| Compound | System | Functional | Remark | Binding energy (positive if bound) relative to interstitial H 7.3 Å into the bixbyite In2O3 (Fermi level at the CBM of bixbyite In2O3) [eV] |
|---|---|---|---|---|
| near-interfacial (V_O + H) defect in the a-Al2O3/bixbyite In2O3(001) heterostructure | 2.4 Å inside the bixbyite In2O3 layer, measured from interface 1 | HSE06 hybrid DFT | one site in one model; not checked against measurements | 0.22 |